Computed values

When ordered Ba0.5Ca0.5Se3 in Amm2, #38 is calculated with TM (remark: doubtful: the cell and its end members may not have kept one structure), the mixing energy relative to BaSe3 and CaSe3 in the Cmcm structure is 29.74 meV/atom.